Simulation summary

- (001)Si/Al2O3 structure, Al atom (bonded to 5 O at 1.79 to 2.05 Å; 2.1 Å from the defect's centre; 2.0 Å into the amorphous Al2O3 from the interface) at an O vacancy (charge +2; 2.8 Å into the amorphous Al2O3 from the interface) in a stack: r²SCAN ΔSCF on HSE06 geometries (remark: atoms' shifts narrowly missed their lab check; one small model of the interface; includes a wider rearrangement of the stack; a final state kept from drawing electrons into an empty level; the frozen core made Al's shifts 12% off in test molecules) Al 2p CLS vs. mean BE inside defect-free a-Al2O3 1.00 eV